Computed values

Formula	Space group	Method	G [GPa]	Young's modulus [GPa]	Poisson's ratio	Calculated density [g cm⁻³]	Bulk modulus B [GPa]	Universal anisotropy factor AU
RuGe	Pnma	r2SCAN	86.9	228	0.31	9.81	195	0.42